crystal	case	method	remark	0 K dissociation energy [eV]
gas-phase fragmentation of precursor ion [C$_4$F$_{10}$]⁺ to rearranged product ion [CF$_3$CFCF$_2$CF$_3$]⁺ by neutral loss of F	parent molecule: decafluorobutane	ωB97M-V//ωB97X-D3(BJ)	not checked against measurements	2.26
the gas-phase dissociation RhCp(CO)(NCMe)⁺ → Rh(CO)(NCMe)⁺ + Cp	NCMe: acetonitrile	ωB97M-V//ωB97X-D3(BJ)	not checked against measurements; a ground state's spin is unsure	3.43
gas-phase dissociation InF3(SMe2)⁺ (in loosely held pieces) → InF2(SMe2) + F⁺	-	ωB97M-V//ωB97X-D3(BJ)	not checked against measurements	12.76
fragmentation of gaseous RuBr(CO)$_4$⁺ to Ru(CO)$_4$⁺ and a neutral Br atom	-	ωB97M-V//ωB97X-D3(BJ)	not checked against measurements; far from the other functionals	2.06